formula; case; theory; remark; log10 of the uptake selectivity for W(110) over ZrO₂ (ratio of rates) at 150 °C
W(110) (bare) versus the hydroxylated monoclinic ZrO₂(1̄11) surface (4.5 bridging OH groups per nm²); "initial uptake of tetrakis(dimethylamido)hafnium after the inhibitor trimethoxy(propyl)silane (100 Pa; a layer with a one-molecule gap in each cell wherever it stays), precursor supplied at 10 Pa"; transition-state theory on optB88-vdW//r2SCAN+rVV10 (no better than guessing on published processes); "r2SCAN+rVV10 missed its lab check on sticking probabilities; first steps on ideal surfaces, not a film's selectivity; this approach missed its lab check on selectivity; uptake on ZrO2 may be too low"; 0.0